Task: estimate the PBE0@PBE result for BiPO4 (bismuth phosphate) (space group No. 63).
Answer: calculated band gap 5.93 eV
Experimentally, BiPO4 (phase not stated) has a band gap of 3.7 eV.

Q: What does MACE-MPA-0 (machine-learned potential) give for InAuNi2Sb (space group No. 156)?
A: The enthalpy of formation is -0.17 eV/atom.

Q: What does GGA-PBEsol give for CuNi2Ga (space group No. 225)?
A: The ρ is 9.177 g/cm³, the mean distance to the closest neighbouring atom is 2.451 Å, the a-axis length is 5.661 Å and the mean bond length between the Ga site and its 8 nearest neighbours is 2.451 Å.

Q: What does GW (G₀W₀@PBEsol) give for HgBaTe2 (space group No. 166)?
A: The calculated direct gap Eg,dir is 0.672 eV.